Q: What does PBEsol give for MgNb2O6 [No. 12] (remark: doubtful)?
A: The electron band mass is 1.60 m_0.

Task: estimate the PBEsol result for AgBS2 [I-42d].
Answer: electron band mass 0.37 m_0

Q: What does PBEsol give for Ga2STe2 [No. 109]?
A: The electron band mass is 0.39 m_0.

Q: What does revTPSS give for Ba2CdH6 [No. 164]?
A: The electron band mass is 0.37 m_0.

Task: estimate the PBEsol result for Li2ScO2F [No. 164].
Answer: electron band mass 1.27 m_0

Q: What does vdW-DF2 give for Rb2AsOF5 [No. 107]?
A: The electron band mass is 0.94 m_0.

Task: estimate the PBEsol result for Rb2LiIrI5Br [Cm].
Answer: electron band mass 0.80 m_0

Task: estimate the TPSS result for YScIn2N4 [No. 119].
Answer: electron band mass 0.18 m_0

Task: estimate the PBEsol result for Ag2Cd2I5Cl [Cm].
Answer: electron band mass 0.23 m_0

Q: What does AM05 give for ordered Mg0.25Cd0.75Te0.5S0.5 [No. 42]?
A: The electron band mass is 0.12 m_0.

Q: What does rVV10 give for Li2ReBr4Cl2 [P-1] (remark: not the ground state; doubtful)?
A: The electron band mass is 1.87 m_0.

Task: estimate the r²SCAN result for NaK3ZrSe4 [No. 215].
Answer: electron band mass 0.92 m_0

Q: What does LDA give for Ge4RuP4 [P1] (remark: doubtful)?
A: The electron band mass is 0.25 m_0.

Q: What does r²SCAN give for K2NaTlI4 [P2/m]?
A: The electron band mass is 0.53 m_0.

Q: What does r2SCAN+SOC give for In2ZrF6 [No. 12]?
A: The electron band mass is 2.11 m_0.

Q: What does HSE06 give for KAgAlGaS4 [I-4]?
A: The electron band mass is 0.26 m_0.